{"formula": "rhombohedral Ca₂Ni₆GeC", "sg": "R3̄m", "case": "silver replacing nickel (Ag_Ni), on 1 of 24 sublattice sites", "xc": "HSE06", "electronic density of states near the Fermi level (within about 0.4 eV) [states/eV per atom]": 0.364}
{"formula": "tetragonal TaW₆Mo", "sg": "P4/mmm", "case": "hafnium replacing tantalum (Hf_Ta), on 1 of 4 sublattice sites", "xc": "r²SCAN+SOC", "electronic density of states near the Fermi level (within about 0.4 eV) [states/eV per atom]": 0.369}
{"formula": "hexagonal W₄C₃Si", "sg": "P6₃/mmc", "xc": "MACE-MPA-0 (machine-learned potential)", "enthalpy of formation [eV atom⁻¹]": 0.08}
{"formula": "monoclinic In₅N₂As₂Sb", "sg": "Cm", "case": "(010) surface plane, 8.0 Å thick film", "xc": "SOGGA", "ionization potential (IP) [eV]": 4.72}
{"formula": "monoclinic CuSO₃", "sg": "C2/m", "case": "neutral oxygen-site vacancy (V_O) (3-fold site), calculated in a cell of 30 atoms", "xc": "HSE06+D3(BJ)", "calculated largest E_g near the Fermi energy [eV]": 1.726, "calculated ε(lowest unoccupied) − ε(highest occupied) [eV]": 1.154, "total magnetic moment per cell [Bohr magnetons]": 0.000, "largest local spin magnetic moment μ_spin [Bohr magnetons]": 0.727}
{"formula": "orthorhombic CuPtSb", "sg": "Cmce", "case": "(110) surface plane, 9.8 Å thick film", "xc": "HSE12s", "work function φ [eV]": 4.55}
{"formula": "BaIrSnGe", "sg": "P4/nmm", "xc": "MS-B86bl", "remark": "doubtful: it includes the strain energy of another functional's geometry", "enthalpy of formation [eV atom⁻¹]": -0.54}
{"formula": "orthorhombic IrNiCu₂Al₄", "sg": "Cmm2", "case": "neutral iridium-on-copper antisite defect (Ir_Cu), calculated in a cell of 32 atoms", "xc": "r²SCAN+rVV10", "electronic density of states near the Fermi level (within about 0.4 eV) [states/eV per atom]": 0.207}
{"formula": "YNi4Sn6", "sg": "I-42m", "case": "(001) surface, 4.6 Å film", "xc": "PBEsol", "work function φ [eV]": 4.36}
{"formula": "orthorhombic MgHgS₂", "sg": "Pna2₁", "case": "(100) surface plane, 10.6 Å thick film", "xc": "HSE06", "mean nearest-neighbor separation [Å]": 2.417, "geometric slab thickness excluding atomic radii [Å]": 8.766, "minimum distance between any two atoms [Å]": 2.341}
{"formula": "hexagonal MgLaCu₂", "sg": "P6₃/mmc", "case": "(101̄0) surface plane, 7.9 Å thick film", "xc": "HSE06", "remark": "doubtful: it includes the strain energy of another functional's geometry", "E_surf [J m⁻²]": 1.16}
{"formula": "monoclinic Pb₆S₅Te", "sg": "P2/m", "case": "(110) surface plane, 11.0 Å thick film", "xc": "r²SCAN+rVV10", "calculated VBM–CBM gap [eV]": 1.05}
{"formula": "Zr₆PdSe₂", "case": "(10-10) film, thickness ≈ 13 Å, indices referred to the ordered cell, Hf substituted for the outermost Zr", "xc": "HSE06", "calculated VBM–CBM gap [eV]": 0.00}
{"formula": "monoclinic ScBi₂SbSe₆", "sg": "Cm", "case": "sheet, N = 2 layers", "xc": "r²SCAN-L", "calculated VBM–CBM gap [eV]": 0.68}
{"formula": "monoclinic CdSnPSb", "sg": "Cc", "xc": "HSE06", "calculated largest E_g near the Fermi energy [eV]": 0.595, "calculated ε(lowest unoccupied) − ε(highest occupied) [eV]": 0.595}
{"formula": "tetragonal HfFeGe", "sg": "P4/nmm", "case": "(100) surface plane, 9.6 Å thick film", "xc": "r²SCAN", "electronic density of states near the Fermi level (within about 0.2 eV) [states/eV per atom]": 0.635, "spin polarisation in the vicinity of the Fermi level [%]": -12.50, "largest local spin magnetic moment μ_spin [Bohr magnetons]": 2.765}